Simulation summary

compound & space group & method & result \\
\hline
CsPbGaSe3 & Cmcm & r2SCAN+rVV10 & main component V$_{zz}$ of the EFG tensor at Ga -8.56 ×10²¹ V/m²; η of the EFG at Ga 0.34; Ga quadrupolar coupling constant C$_Q$ (absolute value) 35.4 MHz; frequency of the uppermost Ga NQR line 18.0 MHz \\
RaMn(AsO4)2 & C2/m & r2SCAN+U & main component V$_{zz}$ of the EFG tensor at Ra -29.8 ×10²¹ V/m²; η of the EFG at Ra 0.34; main component V$_{zz}$ of the EFG tensor at Mn -2.08 ×10²¹ V/m²; η of the EFG at Mn 0.47; Mn quadrupolar coupling constant C$_Q$ (absolute value) 16.6 MHz; frequency of the uppermost Mn NQR line 4.79 MHz \\